DFT results

According to HSE, a neutral Sr-on-Ca antisite in Sr3Ca2Sb3 (P63/mcm, No. 193) (supercell size: 32 atoms, reference: pure elements) (remark: doubtful: it includes the strain energy of another functional's geometry) has a ΔE_f of -0.07 eV.

According to r²SCAN, a Ge dopant on a Sb site (next to 4 Ga) in ordered Ga0.5Al0.5As0.5Sb0.5 (P3m1, No. 156) (1/9 substitution) has a substitution energy of 0.48 eV.

According to HSE, an In dopant on a Tl site in Hf2TlC MAX phase (1/8 substitution) has a DOS within ~0.4 eV of E_F of 0.202 states/eV per atom.

According to HSE, a neutral S-on-Te antisite in a sheet of ordered GaTe0.5S0.5 (32 atoms/cell) (remark: doubtful) has an EA of 3.99 eV.

According to HSE, the (110) surface of Ag2Cu3F8 (C2/m) (10.2 Å film) has a largest local spin magnetic moment μ_spin of 0.836 μ_B.

According to GGA-PBEsol, Ag4SiCO6 (Pm, No. 6) has a computed bandgap energy of 0.00 eV.

At the r²SCAN level, RbMoTeO6 (P312, No. 149) shows an average volume per atom of 16.9 Å³/atom.

According to HSE, the KNaPH (11-20) surface (P3m1, No. 156) (t_film = 14.9 Å) has a valence band maximum below the vacuum level of 3.21 eV.

According to r²SCAN+SOC, the CdZn2STe2 (11-20) surface (P3m1, No. 156) (t_film = 8.5 Å) has a computed bandgap energy of 1.94 eV.

According to PBEsol+D3(BJ), NaBeP (P4/nmm, No. 129) has an E_form of -0.49 eV/atom.

At the r²SCAN level, Ag4Au4Ga2Sb (C2/m) (remark: doubtful: the k-mesh, or the interpolation on it, may be too coarse) shows a DOS within ~0.4 eV of E_F of 0.282 states/eV per atom.

At the GGA-PBEsol level, the (101) surface of V4Ru4Ir5 (I4/m) (10.5 Å film) shows a DOS within ~0.2 eV of E_F of 1.005 states/eV per atom.

At the r²SCAN+rVV10 level, the Hf3Zn2In (101) surface (P4/mmm, No. 123) (t_film = 11.7 Å) shows a surface energy σ of 2.10 J m-2.

According to r²SCAN, CaYSn2 (P4/mmm, No. 123) has an E_form of -0.71 eV/atom.

According to HSE06@PBE, the MgHgBeS3 (11-20) surface (P3m1, No. 156) (t_film = 5.8 Å) has a valence band maximum below the vacuum level of 6.51 eV.

At the vdW-DF2 level, Mg3La3Cu3As2P4 (Cm, No. 8) (remark: doubtful: it includes the strain energy of another functional's geometry) shows an E_form of -0.92 eV/atom.

At the HSE12s level, the Sc5ZrIn4 (110) surface (P4/mmm, No. 123) (t_film = 7.0 Å) shows a computed bandgap energy of 0.00 eV.

According to HSEsol, a neutral Ge-on-Si antisite in Ge3Si2C3 (Fmm2, No. 42) (64 atoms/cell) has a computed max. energy gap near E_F of 0.855 eV and a computed HOMO-LUMO gap of 0.855 eV.

According to r²SCAN, the V2WMo2 (0001) surface (R-3m, No. 166) (t_film = 4.4 Å) has an average nearest-neighbor distance of 2.339 Å, an extent of the slab's atomic coordinates along the surface normal of 3.051 Å and a smallest interatomic separation of 2.269 Å.

At the GGA-PBEsol level, Rb2NbF2Br4 (C2/m, No. 12) shows an E_form of -1.99 eV/atom.

According to GGA-PBEsol, ordered InP0.375As0.25Sb0.375 (Cm, No. 8) has a unit-cell parameter a of 7.551 Å, a b of 4.360 Å and a unit cell dimension c of 28.71 Å.

At the MEAM (force field) level, Pd6Al5 (Immm) shows a bulk elastic modulus of 144 GPa.

According to HSE, a Ta dopant on a Nb site in Zr2Nb3Fe (R-3m, No. 166) (1/12 substitution) has a DOS within ~0.4 eV of E_F of 0.622 states/eV per atom.

At the HSE level, the (101) surface of LaSc5Rh4 (P4/mmm) (12.6 Å film) shows a computed bandgap energy of 0.00 eV.